DFT results

Formula & Space group & Functional & Result \\
\hline
L12 YPt3 & Pm-3m & r2SCAN & minimum yttrium–platinum bond distance d_min 2.90 Å \\
Ra3SrSn2O6 & P-3m1 & r2SCAN & minimum tin–oxygen bond distance d_min 2.03 Å; minimum strontium–oxygen bond distance d_min 2.43 Å; minimum radium–oxygen bond distance d_min 2.93 Å \\
CoSn-type iron monostannide & - & r2SCAN & first-neighbor distance r(Fe–Fe) 2.65 Å; minimum iron–tin bond distance d_min 2.65 Å \\
epsilon-iron(III) oxide-hydroxide & - & r2SCAN+U & minimum oxygen–hydrogen bond distance d_min 1.00 Å; minimum iron–oxygen bond distance d_min 1.94 Å \\
Sr₂VS₄ & P2₁/m, No. 11 & r2SCAN+rVV10 & minimum vanadium–sulfur bond distance d_min 2.19 Å; minimum strontium–sulfur bond distance d_min 2.99 Å \\
K4NpO5 & P-1 & r2SCAN+U & minimum neptunium–oxygen bond distance d_min 2.00 Å; minimum potassium–oxygen bond distance d_min 2.61 Å \\
Ti₁₂PtSn₃ & Pmmm, No. 47 & r2SCAN & first-neighbor distance r(Ti–Ti) 2.43 Å; minimum titanium–platinum bond distance d_min 2.78 Å; minimum titanium–tin bond distance d_min 2.89 Å \\
Mg₂Rh₃Sb & P-3m1, No. 164 & r2SCAN & minimum magnesium–rhodium bond distance d_min 2.67 Å; minimum rhodium–antimony bond distance d_min 2.69 Å \\